orthorhombic Fe in Cmcm, Co at a substitutional site (Co_Fe), doped with 12.5% cobalt and biaxially strained by +1.5% in the (101̄0) plane / PBE (remark: doubtful) / electronic DOS in a window of about ±0.4 eV centered on the Fermi energy: 1.550 states/eV per atom
cubic Ir₂O₇Pb₂ in Fd3̄m, neutral interstitial Ir (Irᵢ), pure-element reservoirs, 44-atom supercell / PBEsol / defect formation energy: 5.90 eV
Ge5Si in Imm2 / PBE0@PBE / calculated band gap: 1.30 eV
chalcopyrite AlCuS₂, (110) face, 9.4 Å slab / HSE06 / electron affinity: 3.84 eV